Calculated properties

| Compound | Space group | Functional | Magnetic moment per atom [Bohr magnetons per atom] |
|---|---|---|---|
| zinc orthotitanate | P4₁22, No. 91 | r2SCAN meta-GGA | 0.00 |